Simulation summary

1. Y-Ni-Cu-Zn compound YNiCu2Zn [#44]: DFT (r2SCAN) ħω_p 5.38 eV, RMS Fermi velocity 5.76 ×10⁵ m/s, product of electrical resistivity ρ and carrier mean free path λ 10.4 ×10⁻¹⁶ Ω m², smallest principal plasma frequency 4.51 eV, largest intraband plasma frequency 5.80 eV, ρλ product along the best axis 8.96 ×10⁻¹⁶ Ω m²
2. lanthanum rhodium gallium boride (LaRh3GaB) [#63]: DFT (r2SCAN) ħω_p 1.62 eV, RMS Fermi velocity 3.37 ×10⁵ m/s, product of electrical resistivity ρ and carrier mean free path λ 67.5 ×10⁻¹⁶ Ω m², smallest principal plasma frequency 1.35 eV, largest intraband plasma frequency 1.95 eV, ρλ product along the best axis 46.7 ×10⁻¹⁶ Ω m²